DFT results

Within PET-OMat-S (machine-learned potential), ordered In0.5Ga0.5Sb in P3m1, #156 is found to have a Hill-averaged shear modulus GH of 20.96 GPa, a Young's modulus E in the Hill approximation of 53.30 GPa, an elastic stiffness constant C11 of 68.40 GPa, an elastic stiffness constant C12 of 27.70 GPa, an elastic stiffness constant C13 of 19.02 GPa and an elastic stiffness constant C33 of 81.36 GPa.
Within PET-OMAD-S (machine-learned potential), Cs2RbTl3I6 in C2/m, #12 is found to have a Hill-averaged shear modulus GH of 5.60 GPa, a Young's modulus E in the Hill approximation of 14.77 GPa, a Poisson's ratio (Voigt–Reuss–Hill average) of 0.320, a polycrystalline P-wave velocity of 2.025 km s⁻¹, a speed of sound (shear waves, polycrystal) of 1.043 km s⁻¹ and an elastic Debye temperature θD of 96.76 K.
Within MACE-MPA-0 (machine-learned potential), SbNi2GaO6 in R3, #146 is found to have a Hill-averaged shear modulus GH of 82.02 GPa, a Young's modulus E in the Hill approximation of 214.5 GPa, an elastic stiffness constant C11 of 310.2 GPa, an elastic stiffness constant C12 of 136.2 GPa, an elastic stiffness constant C13 of 121.0 GPa and an elastic stiffness constant C33 of 296.3 GPa.
TiAg in P4/mmm, #123 was studied in EAM (force field), where its Hill-averaged shear modulus GH equals 29.46 GPa, its Young's modulus E in the Hill approximation equals 81.34 GPa, its elastic stiffness constant C11 equals 189.2 GPa, its elastic stiffness constant C12 equals 66.04 GPa, its elastic stiffness constant C13 equals 96.31 GPa and its elastic stiffness constant C33 equals 131.2 GPa.
Within GGA-PBEsol, CaZnGe2O6 in R-3, #148 is found to have a Hill-averaged shear modulus GH of 58.77 GPa, a Young's modulus E in the Hill approximation of 151.0 GPa, an elastic stiffness constant C11 of 285.2 GPa, an elastic stiffness constant C12 of 102.7 GPa and an elastic stiffness constant C13 of 38.08 GPa.
Within GGA-PBEsol, Ga2TaSbO8 in Cmmm (at 6 GPa) is found to have a Hill-averaged shear modulus GH of 102.0 GPa, a Young's modulus E in the Hill approximation of 267.8 GPa, a Poisson's ratio (Voigt–Reuss–Hill average) of 0.312, a polycrystalline P-wave velocity of 7.090 km s⁻¹ and a speed of sound (shear waves, polycrystal) of 3.704 km s⁻¹.
Within SevenNet-l3i5 (machine-learned potential), ordered In0.625Ga0.375As in Pm, #6 is found to have a Hill-averaged shear modulus GH of 24.15 GPa, a Young's modulus E in the Hill approximation of 62.59 GPa, a total energy with respect to the Pmm2 configuration with 38% unlike-atom pairs of 4.636 meV atom⁻¹, a Poisson's ratio (Voigt–Reuss–Hill average) of 0.296, a Vickers hardness (empirical model) of 3.647 GPa and a polycrystalline P-wave velocity of 3.992 km s⁻¹.
Nb4W2RhCu in R-3m, #166 was studied in SevenNet-0 (machine-learned potential), where its Hill-averaged shear modulus GH equals 20.65 GPa, its Young's modulus E in the Hill approximation equals 59.88 GPa, its elastic stiffness constant C11 equals 242.1 GPa, its elastic stiffness constant C12 equals 184.8 GPa, its elastic stiffness constant C13 equals 172.2 GPa and its elastic stiffness constant C33 equals 262.2 GPa.
Within PET-OMat-S (machine-learned potential), MnAu9Ni2 in P4/mmm is found to have a Hill-averaged shear modulus GH of 22.05 GPa, a Young's modulus E in the Hill approximation of 62.80 GPa, an elastic stiffness constant C11 of 153.7 GPa, an elastic stiffness constant C12 of 125.6 GPa, an elastic stiffness constant C13 of 130.4 GPa and an elastic stiffness constant C33 of 155.2 GPa.
Experiment gives Pt (Fm-3m) a Young's modulus of 168 GPa (isotropic). Experiment gives Pt (fcc, Fm-3m) a shear modulus of 60.9 GPa (298 K, annealed). Experiment gives Pt (phase not stated) a Poisson's ratio of 0.39 (polycrystal, annealed, 99.99% pure). Within CHGNet 0.3.0 (machine-learned potential), hexagonal close-packed Pt is found to have a Hill-averaged shear modulus GH of 23.71 GPa, a Young's modulus E in the Hill approximation of 68.71 GPa, an energy relative to fcc of 4.28 meV atom⁻¹ and a Poisson's ratio (Voigt–Reuss–Hill average) of 0.449.
Within r2SCAN meta-GGA, SbInF6 in R-3, #148 is found to have a Hill-averaged shear modulus GH of 14.55 GPa, a Young's modulus E in the Hill approximation of 33.04 GPa, an elastic stiffness constant C11 of 27.36 GPa, an elastic stiffness constant C12 of -3.12 GPa and an elastic stiffness constant C13 of 18.83 GPa.
Within PET-MAD-S 1.6 (machine-learned potential), In3AlGa2P3Sb3 in P31m, #157 is found to have a Hill-averaged shear modulus GH of 29.91 GPa, a Young's modulus E in the Hill approximation of 76.25 GPa, an elastic stiffness constant C11 of 99.02 GPa, an elastic stiffness constant C12 of 40.24 GPa, an elastic stiffness constant C13 of 27.03 GPa and an elastic stiffness constant C33 of 121.3 GPa.
Sc8HfP6 in R-3, #148 (external pressure of 1.5 GPa) was studied in PET-OMAD-S (machine-learned potential), where its Hill-averaged shear modulus GH equals 32.72 GPa, its Young's modulus E in the Hill approximation equals 81.95 GPa, its elastic stiffness constant C11 equals 137.3 GPa, its elastic stiffness constant C12 equals 59.07 GPa, its elastic stiffness constant C13 equals 47.68 GPa and its elastic stiffness constant C33 equals 41.67 GPa.
Within PET-MAD-S 1.6 (machine-learned potential), SrGeF6 in R-3m, #166 is found to have a Hill-averaged shear modulus GH of 25.94 GPa, a Young's modulus E in the Hill approximation of 68.84 GPa, an elastic stiffness constant C11 of 94.32 GPa, an elastic stiffness constant C12 of 59.71 GPa, an elastic stiffness constant C13 of 36.32 GPa and an elastic stiffness constant C33 of 146.1 GPa.
Co3Ni in I4/mmm, #139 was studied in MEAM (force field), where its Hill-averaged shear modulus GH equals 92.33 GPa, its Young's modulus E in the Hill approximation equals 240.9 GPa, its elastic stiffness constant C11 equals 298.7 GPa, its elastic stiffness constant C12 equals 156.1 GPa, its elastic stiffness constant C13 equals 161.8 GPa and its elastic stiffness constant C33 equals 293.7 GPa.
Ni6CuAgIn4 in I4/mmm, #139 (fixed Ni6CuAgAl4 cell) was studied in PET-OMat-S (machine-learned potential), where its Hill-averaged shear modulus GH equals 61.02 GPa, its Young's modulus E in the Hill approximation equals 171.2 GPa, its elastic stiffness constant C11 equals 435.4 GPa, its elastic stiffness constant C12 equals 170.5 GPa, its elastic stiffness constant C13 equals 285.9 GPa and its elastic stiffness constant C33 equals 296.7 GPa.
LaMnIrP2 in F222, #22 was studied in MACE-MPA-0 (machine-learned potential), where its Hill-averaged shear modulus GH equals 45.23 GPa, its Young's modulus E in the Hill approximation equals 115.1 GPa, its Poisson's ratio (Voigt–Reuss–Hill average) equals 0.272, its polycrystalline P-wave velocity equals 4.024 km s⁻¹, its speed of sound (shear waves, polycrystal) equals 2.252 km s⁻¹ and its elastic Debye temperature θD equals 292.1 K.
Within PET-OMAD-S (machine-learned potential), Mg3Pd2Zn in Cmmm is found to have a Hill-averaged shear modulus GH of 26.29 GPa, a Young's modulus E in the Hill approximation of 71.30 GPa, a Poisson's ratio (Voigt–Reuss–Hill average) of 0.356, a polycrystalline P-wave velocity of 4.396 km s⁻¹, a speed of sound (shear waves, polycrystal) of 2.080 km s⁻¹ and an elastic Debye temperature θD of 276.6 K.
Nb6Ga2C in I4/mmm, #139 was studied in PET-OMat-S (machine-learned potential), where its Hill-averaged shear modulus GH equals 52.25 GPa, its Young's modulus E in the Hill approximation equals 142.2 GPa, its elastic stiffness constant C11 equals 222.3 GPa, its elastic stiffness constant C12 equals 150.5 GPa, its elastic stiffness constant C13 equals 138.2 GPa and its elastic stiffness constant C33 equals 233.7 GPa.
Within PET-OMat-S (machine-learned potential), In4P2AsSb in P3m1, #156 is found to have a Hill-averaged shear modulus GH of 19.30 GPa, a Young's modulus E in the Hill approximation of 50.94 GPa, an elastic stiffness constant C11 of 74.74 GPa, an elastic stiffness constant C12 of 33.53 GPa, an elastic stiffness constant C13 of 29.30 GPa and an elastic stiffness constant C33 of 90.04 GPa.
Within MACE-MPA-0 (machine-learned potential), Al6Si5 in R-3c, #167 is found to have a Hill-averaged shear modulus GH of 20.82 GPa, a Young's modulus E in the Hill approximation of 57.10 GPa, an elastic stiffness constant C11 of 96.54 GPa, an elastic stiffness constant C12 of 51.26 GPa, an elastic stiffness constant C13 of 65.46 GPa and an elastic stiffness constant C33 of 119.0 GPa.
Within MACE-MPA-0 (machine-learned potential), Cd5Hg2Te7 in R3m, #160 is found to have a Hill-averaged shear modulus GH of 12.51 GPa, a Young's modulus E in the Hill approximation of 33.44 GPa, an elastic stiffness constant C11 of 55.47 GPa, an elastic stiffness constant C12 of 25.98 GPa, an elastic stiffness constant C13 of 21.40 GPa and an elastic stiffness constant C33 of 57.97 GPa.
BaAl2Fe2O7 in P63/m, #176 (external pressure of 4.5 GPa) was studied in MACE-MPA-0 (machine-learned potential), where its Hill-averaged shear modulus GH equals 58.83 GPa, its Young's modulus E in the Hill approximation equals 153.2 GPa, its elastic stiffness constant C11 equals 201.3 GPa, its elastic stiffness constant C12 equals 103.3 GPa, its elastic stiffness constant C13 equals 76.57 GPa and its elastic stiffness constant C33 equals 242.3 GPa.
Within MACE-MPA-0 (machine-learned potential), Ba2ZnWO6 in Fm-3m, #225 is found to have a Hill-averaged shear modulus GH of 45.39 GPa, a Young's modulus E in the Hill approximation of 120.1 GPa, an elastic stiffness constant C11 of 144.7 GPa, an elastic stiffness constant C12 of 97.51 GPa, an elastic stiffness constant C44 of 70.18 GPa and a Poisson's ratio (Voigt–Reuss–Hill average) of 0.323.
BaTiV2O8 in P-3m1, #164 was studied in r2SCAN meta-GGA, where its Hill-averaged shear modulus GH equals 35.61 GPa, its Young's modulus E in the Hill approximation equals 92.80 GPa, its elastic stiffness constant C11 equals 156.2 GPa, its elastic stiffness constant C12 equals 83.08 GPa and its elastic stiffness constant C13 equals 40.28 GPa.
ordered Mg0.25Zn0.75Pt in I4/mmm, #139 was studied in PET-OMAD-S (machine-learned potential), where its Hill-averaged shear modulus GH equals 67.91 GPa, its Young's modulus E in the Hill approximation equals 179.8 GPa, its elastic stiffness constant C11 equals 248.0 GPa, its elastic stiffness constant C12 equals 131.3 GPa, its elastic stiffness constant C13 equals 140.5 GPa and its elastic stiffness constant C33 equals 212.8 GPa.
Within PET-MAD-S 1.6 (machine-learned potential), CdHg3S3Se in Amm2 is found to have a Hill-averaged shear modulus GH of 13.00 GPa, a Young's modulus E in the Hill approximation of 36.02 GPa, a Poisson's ratio (Voigt–Reuss–Hill average) of 0.386, a polycrystalline P-wave velocity of 3.183 km s⁻¹, a speed of sound (shear waves, polycrystal) of 1.374 km s⁻¹ and an elastic Debye temperature θD of 154.4 K.
Within SevenNet-0 (machine-learned potential), TiNi4Al5 in P4/mmm, #123 is found to have a Hill-averaged shear modulus GH of 36.79 GPa, a Young's modulus E in the Hill approximation of 102.8 GPa, an elastic stiffness constant C11 of 189.9 GPa, an elastic stiffness constant C12 of 157.2 GPa, an elastic stiffness constant C13 of 153.2 GPa and an elastic stiffness constant C33 of 188.0 GPa.
HfTi2PdNi3Sb4 in Pm, #6 was studied in MACE-MPA-0 (machine-learned potential), where its Hill-averaged shear modulus GH equals 35.16 GPa, its Young's modulus E in the Hill approximation equals 93.81 GPa, its Poisson's ratio (Voigt–Reuss–Hill average) equals 0.334, its polycrystalline P-wave velocity equals 4.089 km s⁻¹, its speed of sound (shear waves, polycrystal) equals 2.041 km s⁻¹ and its elastic Debye temperature θD equals 257.0 K.
Within SevenNet-0 (machine-learned potential), LiSr2AgP2 in P-6m2, #187 (fixed LiBa2AgP2 cell) is found to have a Hill-averaged shear modulus GH of 12.94 GPa, a Young's modulus E in the Hill approximation of 33.37 GPa, an elastic stiffness constant C11 of 62.57 GPa, an elastic stiffness constant C12 of 35.45 GPa, an elastic stiffness constant C13 of 10.05 GPa and an elastic stiffness constant C33 of 30.03 GPa.
Al7P4Sb3 in R3 was studied in PET-OMat-S (machine-learned potential), where its Hill-averaged shear modulus GH equals 37.86 GPa, its Young's modulus E in the Hill approximation equals 95.11 GPa, its elastic stiffness constant C11 equals 122.2 GPa, its elastic stiffness constant C12 equals 39.83 GPa, its elastic stiffness constant C13 equals 32.17 GPa and its elastic stiffness constant C33 equals 132.1 GPa.
Pt6PbAl in P4/mmm, #123 was studied in PET-OMat-S (machine-learned potential), where its Hill-averaged shear modulus GH equals 51.56 GPa, its Young's modulus E in the Hill approximation equals 141.4 GPa, its elastic stiffness constant C11 equals 229.7 GPa, its elastic stiffness constant C12 equals 169.9 GPa, its elastic stiffness constant C13 equals 152.6 GPa and its elastic stiffness constant C33 equals 240.0 GPa.